Neutral interstitial hydrogen (H_i) in BaCuSi (space group P4/nmm) (periodic cell with 24 atoms) was studied in WC, where its near-Fermi-level density of states (DOS, window half-width ≈ 0.4 eV) equals 0.541 states/eV per atom.